When a (110)-oriented ZrAuIn surface (F-43m, No. 216) (15.9 Å thin film) is calculated with r²SCAN+SOC (remark: doubtful: it includes the strain energy of another functional's geometry), the surface energy is 1.80 J/m2.
We ran GGA-PBEsol on a (10-11)-oriented Hf10Ga6C surface (P-31m, No. 162) (8.7 Å thin film) and found that its surface energy is 2.11 J/m2.
When the point defect Sb_Se (site 3 of 4) in Cd5HgSe6 (R3, No. 146) (1/12 substitution) is calculated with GGA-PBEsol, the substitution energy is 2.16 eV.
We ran r²SCAN+D3(BJ)-ATM on the neutral point defect Ti_Nb in Ti3Nb2Al2C3 (R-3m, No. 166) (40-atom host supercell) and found that its density of states within about 0.4 eV of the Fermi level is 0.343 states/eV per atom.